First-principles data

tetragonal BaIn4Ge2 (space group No. 136), As at the Ge position (AsGe), 1 of 8 replaced; DFT-r2SCAN; N(E) within ~0.4 eV of EF 0.436 states/eV per atom